We ran GGA-PBEsol on Si₃C (space group R3m) (under an applied pressure of 10 GPa) and found that its change in cell volume is -7.341 %.

We ran PBE+D3(BJ) on WMoS₄ (space group P6̄m2) (under an applied pressure of 1.5 GPa) and found that its change in cell volume is -2.561 %.